Computed values

HfSiO₄ with an amorphous structure, reaction Hf-O + HBr → Hf-Br + H-O of one molecule with one Hf-O bond, final state, r(Hf–O) = 1.95 Å before reaction, one bond chosen for a low product energy, attacked HfO_6, leaving OHf_2, angle to the bond 107°
functional: r²SCAN+rVV10
remark: a learned potential made the glass; other bonds change too; the molecule splits at another bond first; the attacked bond doesn't fully break
Bader charge of the attacked Hf: 2.58 e
Bader charge of the leaving O: -1.32 e
Bader charge of the molecule's Br: -0.62 e
Bader charge of the transferred H: 0.67 e

HfAl₂O₅ with an amorphous structure, reaction Hf-O + HCl → Hf-Cl + H-O of one molecule with one Hf-O bond, site: 2.11 Å Hf–O bond (typical), attacked Hf CN 7 (O), leaving O with 2 Al and 1 Hf neighbours at 100° and 101° to the bond, end point of the reaction
functional: r²SCAN+rVV10
remark: a learned potential made the glass; other bonds change too; the molecule falls apart with no barrier; the attacked bond doesn't fully break
Bader charge of the attacked Hf: 2.61 e
Bader charge of the leaving O: -1.48 e
Bader charge of the molecule's Cl: -0.77 e
Bader charge of the transferred H: 0.64 e